DFT results

According to transition-state theory on optB88-vdW//r2SCAN+rVV10, the reaction Ru(EtCp)2 → C14H17Ru* + H* (by C-H scission, and then H2O leaves to the gas; Ru(EtCp)2 = bis(ethylcyclopentadienyl)ruthenium) at a full inhibitor layer of (dimethylamino)trimethylsilane (bound by SiMe3(NMe2) + H* → SiC3H9* + C2H7N; 2.8 per nm²), less one molecule per cell, on native cobalt oxide, modelled as wurtzite CoO(0001) with 5.7 bridging OH/nm² (1.40 nm² periodic slab, gas held at 10 Pa) (remark: not checked against measurements; this method nearly closes the oxide's gap; with estimated vibrations) has an Arrhenius Ea of the reaction from the adsorbed state at 250 °C of 0.77 eV, a common logarithm of the forward reaction rate coefficient (per second, from the adsorbed state) at 250 °C of 5.1, a log10 of the reverse rate constant in s⁻¹ at 250 °C of 11.5, an Ea,des of the gaseous product at 250 °C (Arrhenius) of 0.49 eV, a common logarithm of k_des in s⁻¹ for the volatile product at 250 °C of 12.4 and a lg of the reactive collision probability at the surface at 250 °C of -2.8.
At the transition-state theory on ωB97M-V//r2SCAN+rVV10 level, the reaction [C8H17O3P]H* + Ru(EtCp)2 → [C8H17O3P]Ru(EtCp)* + EtCpH (Ru(EtCp)2 = bis(ethylcyclopentadienyl)ruthenium) at a full inhibitor layer of octylphosphonic acid (bound by OctPO3H2 + NH2* → PC8H18O3* + NH3; 4.3 per nm²) on NH2/NH-terminated amorphous Si3N4 (4.3 NH2/nm², 4.3 NH/nm²) (1.16 nm² periodic slab, gas held at 10 Pa) (remark: not checked against measurements; from a constrained structure, not a true saddle; its edge-sharing tetrahedra may be unusually reactive; one patch of a glass that a learned potential made; the final products' energy is unknown; the slab has a lower form; with estimated vibrations) shows a base-10 logarithm of the per-site net rate in s⁻¹ at 150 °C, assuming no competing reactions of -82.9, a base-10 logarithm of the per-site net rate in s⁻¹ at 250 °C, assuming no competing reactions of -67.4 and a base-10 logarithm of the per-site net rate in s⁻¹ at 350 °C, assuming no competing reactions of -56.8.
According to transition-state theory on rev-vdW-DF2//r2SCAN+rVV10, the reaction Ru(tmm)(CO)3 → Ru(tmm)(CO)2* + CO* (Ru(tmm)(CO)3 = tricarbonyl(trimethylenemethane)ruthenium) at a full inhibitor layer of 2,2,6,6-tetramethyl-3,5-heptanedione (enol) (bound by Hthd → C11H19O2* + ½ H2; 1.7 per nm²) on bare TiN(100) (1.78 nm² cell, gas at 10 Pa) (remark: not checked against measurements; from a constrained structure, not a true saddle; with estimated vibrations) has an Arrhenius Ea of the reaction from the adsorbed state at 250 °C of 1.16 eV, a common logarithm of the forward reaction rate coefficient (per second, from the adsorbed state) at 250 °C of 0.2, a log10 of the reverse rate constant in s⁻¹ at 250 °C of 7.1 and a log10 of the forward turnover frequency in s⁻¹ at 250 °C, neglecting the reverse reaction of -10.7.
According to transition-state theory on r2SCAN+rVV10, the reaction W-[C4H11Si]* + HfCl4 → W-HfCl3* + [C4H11Si]Cl at a full inhibitor layer of butylsilane (bound by SiH3(nBu) → SiC4H11* + ½ H2; 4.7 per nm²) on clean W(110) (1.48 nm² periodic slab, gas held at 10 Pa) (remark: not checked against measurements; from a constrained structure, not a true saddle; the final products' energy is unknown; with estimated vibrations) has a base-10 logarithm of the per-site net rate in s⁻¹ at 150 °C, assuming no competing reactions of -34.6, a base-10 logarithm of the per-site net rate in s⁻¹ at 250 °C, assuming no competing reactions of -28.3 and a base-10 logarithm of the per-site net rate in s⁻¹ at 350 °C, assuming no competing reactions of -23.9.
At the transition-state theory on rev-vdW-DF2//r2SCAN+rVV10 level, the reaction HfCp2Me2 → C12H15Hf* + H* (by C-H scission; HfCp2Me2 = bis(cyclopentadienyl)dimethylhafnium) at a full inhibitor layer of trimethoxy(propyl)silane (bound by Si(nPr)(OMe)3 → SiC6H15O3* + ½ H2; 1.9 per nm²), less one molecule per cell, on clean Ru(0001) (1.57 nm² periodic slab, gas held at 10 Pa) (remark: not checked against measurements; assumes that the H is carried off; with estimated vibrations) shows a base-10 logarithm of the per-site net rate in s⁻¹ at 150 °C, assuming no competing reactions of 4.1, a base-10 logarithm of the per-site net rate in s⁻¹ at 250 °C, assuming no competing reactions of 4.1 and a base-10 logarithm of the per-site net rate in s⁻¹ at 350 °C, assuming no competing reactions of 4.0.
According to transition-state theory on rev-vdW-DF2//r2SCAN+rVV10, the reaction C5H14NSi* + H2O → SiMe3(NMe2) + OH* at a full inhibitor layer of (dimethylamino)trimethylsilane (bound by SiMe3(NMe2) → SiC5H14N* + ½ H2; 2.0 per nm²) on bare Co(0001) (1.47 nm² cell, gas at 10 Pa) (remark: r2SCAN+rVV10 missed its lab check on layers' densities and losses) has an Arrhenius Ea of the reaction from the adsorbed state at 250 °C of 0.64 eV, a common logarithm of the forward reaction rate coefficient (per second, from the adsorbed state) at 250 °C of 5.7, a log10 of the reverse rate constant in s⁻¹ at 250 °C of 2.8, an Ea,des of the gaseous product at 250 °C (Arrhenius) of 0.64 eV, a common logarithm of k_des in s⁻¹ for the volatile product at 250 °C of 11.2 and a lg of the reactive collision probability at the surface at 250 °C of -6.1.
According to r2SCAN+rVV10, tetrakis(dimethylamido)hafnium adsorbed on a full inhibitor layer of aniline (bound by aniline → C6H6N* + ½ H2; 3.9 per nm²), less one molecule per cell, on clean Cu(100) (A = 1.01 nm² per cell) (remark: not checked against measurements) has an adsorption energy of the intact molecule, negative when bound of -1.08 eV.
According to transition-state theory on HSE06-D3(BJ)//r2SCAN+rVV10, the reaction O-[C4H11Si]* + MoO2Cl2 → O-MoOCl2(O[C4H11Si])* at a full inhibitor layer of butylsilane (bound by SiH3(nBu) + H* → SiC4H11* + H2; 2.7 per nm²) on a-Al2O3 (7.2 OH/nm²) (1.11 nm² periodic slab, gas held at 10 Pa) (remark: not checked against measurements; from a constrained structure, not a true saddle; one patch of a glass that a learned potential made; the slab has a lower form; with estimated vibrations) has a common logarithm of the forward reaction rate coefficient (per second, from the adsorbed state) at 400 °C of 6.7.